DFT results

a free-standing (001) film of 6 cation layers cut from polar orthorhombic (Pca21) HfO2, polar axis c, 1×2 cell, with 2 × (OH⁻ added on the positive face and H⁺ added on the negative face), doped with 1 N for O and 1 F for O per 52 Å² cell, dopants in the outermost cation layer at the polarization's positive face by PBEsol on r2SCAN+rVV10 geometries (remark: the same calculation in r2SCAN+rVV10 missed its lab check; includes a lasting rearrangement of the host) => segregation energy (mid-slab reference, negative values favourable) -1.070 eV per N